Calculated properties

We ran PBE0-D3(BJ)/SMD//B3LYP-D4 on HF-induced Si–H bond breaking in the SiGe model cluster Si(GeH3)2F–H in water (3 further explicit waters, etchant at 1 mol/L, associative path) (remark: this method missed its lab check; the change with temperature is unreliable) and found that its common logarithm of the transition-state theory (TST) rate per bond per second in 1 molar etchant at 80 °C is 2.9.

We ran r2SCAN on an O atom (bonded to 2 In and 1 Zn at 1.97 to 2.13 Å) in a-InGaZnO4 (low density, 5.24 g/cc) (defect-free, quenched sample 7) (remark: such values missed their lab check; a learned potential made the glass) and found that its C_Q (e²qQ/h) of ¹⁷O is 4.33 MHz and its asymmetry ηQ of the quadrupole coupling tensor is 0.33.

We ran RPBE on substitutional Ag on the Sc site at the Σ5 (210)[001] symmetric tilt grain boundary in L1₂-ordered Al3Sc (one solute atom per 1.12 nm²) (remark: not checked against measurements) and found that its change in ideal work of separation per segregant atom, Rice-Wang thermodynamic model, segregant at its most favourable site on either fracture surface (negative if embrittling) is -0.30 eV.

We ran r2SCAN+rVV10 on SiH(NMe2)3 adsorbed on β-Si3N4(0001) with 6.0 NH2 and 6.0 NH per nm² (coverage 0.67 per nm², intact) (remark: not checked against measurements) and found that its adsorption energy (negative if bound) is -0.71 eV.

When the ligand transfer F* + BCl3 → Cl* + BFCl2, which hands Cl to a top Al atom (originally bonded to 6 F; already with 1 Cl in place of as many F) on α-AlF3(01-12), six-coordinated site (1.92 nm² cell) is calculated with ωB97M-V//r2SCAN+rVV10 (remark: not checked against measurements; the ligand ends on another atom), the reaction energy ΔE = E(separated products) − E(separated reactants) is -0.31 eV.

When one NH3 molecule in borophosphosilicate glass with three B and two P to 14 Si (modelled as Si28B6P4O75) (at one cell's lowest site, centred 2.18 Å from the nearest atom of the undisturbed glass, closest contact N to B 1.67 Å) is calculated with r2SCAN on r2SCAN+rVV10 geometries (remark: not checked against measurements; the glass is a bond-switching model), the solution energy (relative to the free gas, negative if bound) is -0.75 eV.

We ran spin-polarized r2SCAN+rVV10 on geometries relaxed without spin on a BaTiO3(001) thin-film capacitor (polar tetragonal P4mm phase) with Rh-terminated RhAl(001) electrodes at zero bias (short circuit) (16 cation planes thick, ending in TiO2 below and BaO above, CsCl-type RhAl strained to fit the film, abrupt single-domain model, polarized toward the top interface, reached by spontaneous reversal from the opposite polarity) (remark: the same calculation in HSE06 missed its lab check; the electrode is strained by up to 5.7%) and found that its electron barrier height for polarization directed away from the interface is 0.31 eV, its electron injection barrier at the electrode to which the polarization points is 0.46 eV, its hole Schottky barrier height with polarization pointing away from the interface is 1.92 eV and its φBp at the interface where P points from the film into the electrode is 1.77 eV.

We ran LC-ωPBE-D3(BJ)/SMD//B3LYP-D4 on the aqueous cleavage of the Si-N bond of Si(NHSiH3)3-NH2 (a cluster model of silicon nitride) by water (helped by H3PO4) (3 further explicit waters, etchant at 1 mol/L, associative path) (remark: this method missed its lab check; ωB97M-V's Si-N barriers are far below those from measured etch rates) and found that its Gibbs free energy barrier at 25 °C (largest rise from the reactants or any preceding minimum) is 59.7 kJ/mol and its common logarithm of the transition-state theory (TST) rate per bond per second in 1 molar etchant at 25 °C is 2.3.

We ran rev-vdW-DF2 on the cyclic adsorbate cyclo[CCHCH(O)CHCHCH] on a Rh(211) slab and found that its net Bader charge of the adsorbate is -0.75 e, its ΔΦ upon adsorption (1 adsorbate per 1.07 nm²) is -0.49 eV and its top harmonic vibrational frequency of the adsorbed species is 3056 cm⁻¹.

We ran scalar-relativistic CCSD(T) on a neutral Mn atom interacting with a neutral Ga atom in vacuum (lowest electronic state found, spin-unrestricted) (remark: unlike r2SCAN's) and found that its Nα − Nβ at R = 1.1 Å is 0.00.

When the gas-phase protolysis TaI5 + HCOOH → Ta(HCOO)I4 + HI is calculated with PW6B95-D3(BJ)//ωB97X-D3(BJ) (remark: the same calculation in ωB97M-V missed its lab check on transition metals' reaction enthalpies), the heat of reaction ΔH at 298 K is -16.7 kJ/mol.

When the gas-phase reaction GaF → Ga + F is calculated with a collision-limit estimate on CCSD(T)//PBE0-D3(BJ) (remark: not checked against measurements), the log10 of the upper-bound first-order rate constant (s⁻¹) in the high-pressure limit at 200 °C is -48.3, the log10 of the upper-bound first-order rate constant (s⁻¹) in the high-pressure limit at 300 °C is -37.2 and the log10 of the upper-bound first-order rate constant (s⁻¹) in the high-pressure limit at 400 °C is -29.4.

When the aqueous conversion of [InCl2(OH)(H2O)3] (octahedral, singlet) to [InCl2(OH)(H2O)] (tetrahedral, singlet) (balanced by liquid water) is calculated with PBE0-D3(BJ)/SMD//B3LYP-D4 with no outer waters (remark: not checked against measurements), the Gibbs energy change under standard-state conditions at 25 °C is -3.4 kJ/mol.

We ran r2SCAN on HSE06 geometries on C(N)-v(N) in aluminium nitride (charge -1, spin 1/2, about Cs symmetry, nucleus: N with 4 Al at 1.87 to 1.89 Å, 4.49 Å from the atom with the most spin) and found that its ¹⁴N nuclear quadrupole coupling constant is -0.08 MHz and its Voronoi atomic spin population ρ is 0.058 electrons.

When the reaction Ni(acac)2* → Ni(acac)* + acac* on Al/Ni-terminated NiAl(110) (acac: acetylacetonate) is calculated with optB88-vdW//rev-vdW-DF2 (remark: the same calculation in rev-vdW-DF2 missed its lab check; no saddle was found on the path), the activation energy along the proposed path, from the adsorbed reactant is 0.24 eV and the energy of the highest point on the proposed path relative to the gas-phase reactant is -1.79 eV.

We ran r2SCAN-D4//ωB97X-D3(BJ) on the gas-phase DEA reaction SiBr2I2 + e⁻ → SiBr2I⁻ + I (remark: not checked against measurements) and found that its thermochemical threshold at 0 K is -0.19 eV.

We ran r2SCAN on an In atom (bonded to 4 O; to 6 O without the defect; 2.52 Å from the defect) at an O vacancy holding one H (charge +1; as H on metal; the missing O was bonded to 3 In and 1 Ga; nearest metals In at 1.9 Å, In at 2.5 Å, In at 2.6 Å, Ga at 2.7 Å and Zn at 3.0 Å) in amorphous oxide with a metal composition of In:Ga:Zn = 1:2:1 (remark: such values missed their lab check, which had only other elements; a learned potential made the glass; includes a lasting rearrangement of the glass) and found that its indium-115 quadrupolar coupling C_Q is -163 MHz and its asymmetry ηQ of the quadrupole coupling tensor is 0.73.

We ran r2SCAN + a Boltzmann size-effect model on cubic zirconium monophosphide (Fm-3m, no. 225) (averaged over orientations, single crystal with fully diffuse surfaces) (remark: not checked against measurements; its bulk resistivity comes from a calculation that missed its lab check) and found that its electrical resistivity at T = 295 K for a square cross-section interconnect line with 5 nm width is 46.5 μΩ·cm, its electrical resistivity at T = 295 K for a square cross-section interconnect line with 10 nm width is 36.5 μΩ·cm, its electrical resistivity at T = 295 K for a square cross-section interconnect line with 20 nm width is 31.9 μΩ·cm and its electrical resistivity at T = 295 K for a square cross-section interconnect line with 50 nm width is 29.3 μΩ·cm.

We ran r2SCAN+rVV10 on the band of the umbrella of CH3 bonded to Si (one mode per cell) at the reacting site before the step SiH2CH3* → SiH* + CH4(g) (at two bonded surface atoms (Si-SiH2CH3 and Si-H)) on otherwise hydrogen-terminated Si(110) surface (1.3 nm² cell) (remark: not checked against measurements; this method's intensities are noisy on Si and Ge, and weak ones by twofold or more) and found that its surface-normal component of the infrared intensity per cell is 2.1 km/mol.

When HF on bare TiN(111) (Ti termination) (coverage 1.08 per nm², intact) is calculated with rev-vdW-DF2 (remark: at best metastable, as a reacted form is lower in r2SCAN+rVV10), the shortest F-Ti bond length between adsorbate and surface is 2.19 Å.

When an O atom (neighbours Ga at 1.82 Å (which has 4 O), Zn at 1.87 Å (4 O), Ga at 1.88 Å (3 O); 3.06 Å from the defect) at an O vacancy (charge 0; the missing O was bonded to 3 Ga; nearest metals Ga at 1.4 Å, Ga at 1.7 Å, Ga at 1.9 Å, Zn at 3.5 Å and Zn at 3.5 Å) in amorphous In-Ga-Zn oxide (In:Ga:Zn = 1:3:2) (1 eV broadening, energy scale calibrated to ZnO's measured peak) is calculated with LAK with a full core hole on r2SCAN geometries (remark: such values missed their lab check; a learned potential made the glass), the oxygen K-edge XAS onset (0.25 Mb cross-section threshold) is 532.43 eV, the normalized first moment of the O K-edge XAS spectrum over 528–548 eV is 538.81 eV, the O K-edge XAS peak position (1st of 2 peaks) is 535.0 eV and the E_peak (O K-edge XAS, 2nd of 2 peaks) is 537.2 eV.

When the reaction Cl* + H* → HCl(g) (recombinative desorption) with one atom from each of two neighbouring top atoms that aren't dimerised (GeH-Cl and GeH-H) on otherwise H-covered Si(001)-2×1, with its top two layers of Ge (2.36 nm² cell) is calculated with ωB97M-V//r2SCAN+rVV10 (remark: not checked against measurements), the energy of reaction to the separated products is 0.53 eV.

When perovskite BaTiO3 with 3 Sn for Ti in 8 formula units (one quasi-random cell, stress-free, space group Cm, pseudocubic axes a ≤ b ≤ c) is calculated with r2SCAN+rVV10 (remark: this method missed its lab check), the a-axis soft-mode frequency is 233 cm⁻¹, the soft-mode frequency along the b axis is 254 cm⁻¹, the soft-mode frequency (E ∥ c) is 254 cm⁻¹, the fraction of the a-axis ionic permittivity due to the soft mode is 0.12, the b-axis soft-mode contribution normalized to the b-axis ionic dielectric constant is 0.29 and the soft-mode fraction of the ionic dielectric constant along c is 0.29.

When the pre-reactive complex for the protonolysis reaction MoF5 + HI → MoF4I + HF in the gas phase (doublet) is calculated with r2SCAN-D4//ωB97X-D3(BJ) (remark: not checked against measurements), the H_rel (298 K, separated reactants as zero) is -24.0 kJ/mol.